Simulation summary

AuCr7N16 (Amm2) | r2SCAN meta-GGA | volume per atom: 8.9 Å^3/atom